Computed values

crystal & symmetry & system & theory & remark & result & experiment \\
\hline
YZnSn & #194 & - & HSE06 & - & theoretical band gap 0.0 eV & - \\
Sc2Ir4SnGe & #129 & - & r2SCAN+rVV10 & doubtful & density of states within about 0.4 eV of the Fermi level 0.171 states/eV per atom & - \\
Zr6In2N & #123 & - & PET-OMat-S (machine-learned potential) & - & lowest optical phonon at the zone centre (negative if imaginary) 95.89 cm⁻¹ & - \\
Ti2CrCoPt2Al2 & P-4m2 & - & PBEsol & - & volume 14 Å³ per atom & - \\
Na3BrI2 & #44 & - & PBEsol & - & bulk modulus 12 GPa & - \\
β-gallium(III) selenide & - & uniaxially strained by +0.5% along [010] & PBEsol & - & theoretical smallest direct gap 1.044 eV & unstrained Ga2Se3 (β, Cc): band gap = 1.98 eV (300 K, electrical) \\
Ni6FeIr & #164 & - & MACE-MPA-0 (machine-learned potential) & - & bulk modulus 231 GPa & - \\
Ba6SnO8 & #225 & - & r²SCAN & - & mean electron effective mass 0.43 electron masses & - \\